Calculated properties

β-Ga2Se3 (Cc) by DFT-HSE06 → computed direct gap E_g,dir 2.125 eV [observed: band gap 1.98 eV (β, 300 K, electrical)]
ordered Cd0.4Zn0.6O (Cm), +2.4% [100] uniaxial strain by DD-RSH-CAM → computed direct gap E_g,dir 2.420 eV [observed: Cd0.4Zn0.6O (alloy, wurtzite, P63mc): optical gap 2.95 eV (direct, electrodeposited polycrystalline film, optical transmission)]
alpha-CO (P213), at 0.5 GPa by RS-DDH → computed direct gap E_g,dir 11.65 eV
Sr2AlNbO6 (I4/m), -1.2% [110] uniaxial strain by DFT-HSE06 → computed direct gap E_g,dir 4.577 eV
AgAlSeTe (I212121) by r²SCAN+D3(BJ) → computed direct gap E_g,dir 1.595 eV
SiCl3Br (Pmn21) by B3LYP → computed direct gap E_g,dir 6.676 eV
AlB5N6 (P3m1) by DD-RSH-CAM → computed direct gap E_g,dir 7.222 eV
LiI (P-3m1), -0.5% [1-100] uniaxial strain by DD-r²SCANH → computed direct gap E_g,dir 6.696 eV [observed: unstrained LiI (Fm-3m): band gap 5.9 eV]